First-principles data

a-InGaZnO4, O atom (bonded to 2 In and 1 Ga; 3.48 Å from the defect) at an O vacancy holding one H (charge +1; as H on metal; the missing O was bonded to 3 In and 1 Zn; nearest metals Zn at 1.9 Å, In at 2.0 Å, In at 2.4 Å, In at 2.4 Å and Ga at 3.5 Å) by r²SCAN (remark: not checked against measurements; a learned potential made the glass; without the cell's charged background, about 0.2 eV higher per unit of positive charge; with the core hole its sign may differ) -> initial-state O 1s binding-energy shift (relative to its element's mean in the defect-free film) 0.07 eV, initial-state O 1s binding-energy shift (relative to the same atom without the defect) 0.17 eV
indium gallium oxide (amorphous, 1 In per 2 Ga), Ga atom (bonded to 6 O; 3.50 Å from the defect) at an O vacancy (charge +2; the missing O was bonded to 1 In and 2 Ga; nearest metals Ga at 1.8 Å, Ga at 2.2 Å, In at 2.7 Å, Ga at 3.5 Å and Ga at 3.5 Å) by HSE06 on r2SCAN geometries (remark: such values missed their lab check; a learned potential made the glass; includes a lasting rearrangement of the glass) -> quadrupole coupling C_Q of ⁷¹Ga -24.5 MHz
F-atom loss on electron ionization of gaseous SnF2Br2 (products: SnFBr2⁺ + F + 2 e⁻) by B2GP-PLYP-D3(BJ)//ωB97X-D3(BJ) (remark: not checked against measurements) -> thermochemical threshold energy at 0 K 13.17 eV
α-quartz O2Si, point defect P_{Si}, spin-polarized, total moment 0 μB at charge state +1 and 1 μB at charge state 0 by HSE (remark: one charge is never the lowest (negative U); such barriers missed their lab check, and real ones can be far lower) -> classical capture barrier from the configuration-coordinate curves (hole capture at charge 0) 1.01 eV
non-resonant production of the Pb⁺/H⁻ ion pair by electron impact on gaseous PbH by CCSD(T)//ωB97X-D3(BJ) (remark: not checked against measurements) -> thermochemical threshold energy at 0 K 8.20 eV
layer of SiO2 on top of Si3N4, N atom (bonded to 3 Si at 1.70 to 1.79 Å; 3.3 Å from the defect's centre; 3.7 Å into the amorphous Si3N4 from the interface) at an N vacancy (charge 0; spin moment 1 μB; 5.8 Å into the amorphous Si3N4 from the interface) in a stack by HSE06 ΔSCF (remark: atoms' shifts narrowly missed their lab check; one small model of the interface; the mean of any spin-split line; atoms move off their sites) -> core-level N 1s binding-energy shift (relative to the mean line inside the amorphous Si3N4 without the defect) -0.31 eV
pristine monoclinic HfO2(-111), surface Hf atom (bonded to 6 O and H, and to C of the adsorbate; 1.5 Å below the adsorbate-free surface's top heavy atom) beside intact adsorbed Hf(NEtMe)4, adsorbed at a surface density of 0.76 × 10¹⁴ per cm² by HSE06 ΔSCF on r2SCAN+rVV10 geometries (remark: its lab check passed, but had no case like this; its calibration, in a metal, may not carry over; less sure for a transition metal in a compound) -> core-level Hf 4f7/2 binding energy (from the vacuum level of the adsorbate-free surface, calibrated to one measured line) 21.56 eV
*BH2OC(CF3)(CHC(CF3)(O)) dissociation to *hfac + *BH2 on Rh(211), hfac: hexafluoroacetylacetonate by RPBE//rev-vdW-DF2 (remark: not checked against measurements) -> reaction energy (each species adsorbed separately) 0.05 eV